DFT results

Mo(s) growth from the gas-phase reactants Mo(C6H6)2 + 6 H2 with 6 C2H4 as the gaseous by-product
functional: rev-vdW-DF2
remark: this method missed its lab check, putting depositions too far uphill
ΔEel for the reaction: -0.09 eV
ΔG_rxn (200 °C, each gas at 1 bar): 0.18 eV
ΔG_rxn (300 °C, each gas at 1 bar): 0.07 eV
ΔG_rxn (400 °C, each gas at 1 bar): -0.02 eV

the reaction Ru(cymene)(chd)(g) + 2 CH3CH2OH(g) → Ru(s) + C6H6(g) + 2 CH3CHO(g) + 5 C2H4(g), chd: 1,3-cyclohexadiene, cymene: p-cymene
functional: rev-vdW-DF2
remark: this method missed its lab check, putting depositions too far uphill
ΔEel for the reaction: 4.02 eV
ΔG_rxn (200 °C, each gas at 1 bar): -0.58 eV
ΔG_rxn (300 °C, each gas at 1 bar): -1.43 eV
ΔG_rxn (400 °C, each gas at 1 bar): -2.26 eV

reaction 3/2 [RhCl3]2(g) + 17/6 Si3H8(g) → Rh3Si4(s) + 9/2 SiCl2(g) + 34/3 H2(g)
functional: rev-vdW-DF2
remark: this method missed its lab check, putting depositions too far uphill
ΔEel for the reaction: -12.09 eV
ΔG_rxn (200 °C, each gas at 1 bar): -18.73 eV
ΔG_rxn (300 °C, each gas at 1 bar): -19.96 eV
ΔG_rxn (400 °C, each gas at 1 bar): -21.19 eV

reaction Ir(CH2CHCH2)3(g) + 3/2 chd(g) → Ir(s) + 3/2 C6H6(g) + 3 CH3CHCH2(g), chd: 1,3-cyclohexadiene
functional: optB88-vdW//rev-vdW-DF2
remark: this method missed its lab check, putting depositions too far uphill
ΔEel for the reaction: -2.62 eV
ΔG_rxn (200 °C, each gas at 1 bar): -4.41 eV
ΔG_rxn (300 °C, each gas at 1 bar): -4.77 eV
ΔG_rxn (400 °C, each gas at 1 bar): -5.12 eV

reaction Rh(acac)(CO)2(g) + 3 O2(g) → Rh(s) + 3 CO2(g) + 4 CO(g) + 7/2 H2(g), acac: acetylacetonate
functional: r2SCAN+rVV10//rev-vdW-DF2
remark: this method missed its lab check, putting depositions too far uphill
ΔEel for the reaction: -6.63 eV
ΔG_rxn (200 °C, each gas at 1 bar): -11.56 eV
ΔG_rxn (300 °C, each gas at 1 bar): -12.42 eV
ΔG_rxn (400 °C, each gas at 1 bar): -13.28 eV

deposition of TiSi(s) from TiCl4(g) and 3 SiH3N(CH3)2(g), releasing 3 HN(CH3)2(g), 2 SiCl2(g) and 3 H2(g)
functional: rev-vdW-DF2
remark: this method missed its lab check, putting depositions too far uphill
ΔEel for the reaction: 3.46 eV
ΔG_rxn (200 °C, each gas at 1 bar): 1.05 eV
ΔG_rxn (300 °C, each gas at 1 bar): 0.55 eV
ΔG_rxn (400 °C, each gas at 1 bar): 0.05 eV

reaction Ru(chd)(CO)3(g) + 8 Al(CH3)3(g) → RuAl6(s) + 2 AlH(CH3)2(g) + C6H6(g) + 3 CO(g) + 20 CH3(g), chd: 1,3-cyclohexadiene
functional: rev-vdW-DF2
remark: this method missed its lab check, putting depositions too far uphill
ΔEel for the reaction: 37.09 eV
ΔG_rxn (200 °C, each gas at 1 bar): 24.08 eV
ΔG_rxn (300 °C, each gas at 1 bar): 21.81 eV
ΔG_rxn (400 °C, each gas at 1 bar): 19.56 eV

the reaction TaCl5(g) + 5 AlI3(g) → Ta(s) + 5 AlClI2(g) + 5/2 I2(g)
functional: r2SCAN+rVV10//rev-vdW-DF2
remark: this method missed its lab check, putting depositions too far uphill
ΔEel for the reaction: 3.99 eV
ΔG_rxn (200 °C, each gas at 1 bar): 2.83 eV
ΔG_rxn (300 °C, each gas at 1 bar): 2.61 eV
ΔG_rxn (400 °C, each gas at 1 bar): 2.37 eV

the reaction W(C6H6)2(g) + 2/3 Si3H8(g) → WSi2(s) + 2 C6H6(g) + 8/3 H2(g)
functional: optB88-vdW//rev-vdW-DF2
remark: this method missed its lab check, putting depositions too far uphill
ΔEel for the reaction: -3.69 eV
ΔG_rxn (200 °C, each gas at 1 bar): -5.36 eV
ΔG_rxn (300 °C, each gas at 1 bar): -5.69 eV
ΔG_rxn (400 °C, each gas at 1 bar): -6.02 eV

reaction Co(CO)3(NO)(g) → Co(s) + CO2(g) + 2 CO(g) + 1/2 N2(g)
functional: RPBE//rev-vdW-DF2
remark: this method missed its lab check, putting depositions too far uphill
ΔEel for the reaction: -0.47 eV
ΔG_rxn (200 °C, each gas at 1 bar): -2.12 eV
ΔG_rxn (300 °C, each gas at 1 bar): -2.44 eV
ΔG_rxn (400 °C, each gas at 1 bar): -2.75 eV

reaction ScCp3(g) + 3 Al(CH3CH(CH2)CH3)3(g) → Al3Sc(s) + 3 CpH(g) + 3 CH3CH(CH3)CH3(g) + 6 CH3C(CH2)CH3(g)
functional: rev-vdW-DF2
remark: this method missed its lab check, putting depositions too far uphill
ΔEel for the reaction: 3.43 eV
ΔG_rxn (200 °C, each gas at 1 bar): -2.98 eV
ΔG_rxn (300 °C, each gas at 1 bar): -4.21 eV
ΔG_rxn (400 °C, each gas at 1 bar): -5.43 eV

reaction 3 IrH(PF3)4(g) + 5 SiH4(g) → Ir3Si5(s) + 12 PF3(g) + 23/2 H2(g)
functional: optB88-vdW//rev-vdW-DF2
remark: this method missed its lab check, putting depositions too far uphill
ΔEel for the reaction: 0.78 eV
ΔG_rxn (200 °C, each gas at 1 bar): -10.37 eV
ΔG_rxn (300 °C, each gas at 1 bar): -12.45 eV
ΔG_rxn (400 °C, each gas at 1 bar): -14.52 eV